Calculated properties

| formula | symmetry | system | theory | remark | E_surf [J m-2] |
|---|---|---|---|---|---|
| CGe₃Si₄ | Cm | (010) face, t_film = 9.2 Å | PBEsol | doubtful: it includes the strain energy of another functional's geometry | 0.94 |